Computed values

amorphous InGaZnO4, In atom (bonded to 6 O; 3.02 Å from the defect) at interstitial H (charge -1; as a hydroxyl; nearest metals In at 2.4 Å, Zn at 2.5 Å, Ga at 2.6 Å, Zn at 2.9 Å and In at 3.0 Å) by r²SCAN (remark: such values missed their lab check, which had only other elements; a learned potential made the glass; the structure isn't a minimum in HSE06; it may ionize in a larger cell; metals trap two of the electrons, and in HSE06 such forms are almost never as stable as charge +1) → ¹¹⁵In NMR quadrupolar coupling parameter C_Q -269 MHz, asymmetry parameter η of the electric field gradient tensor 0.40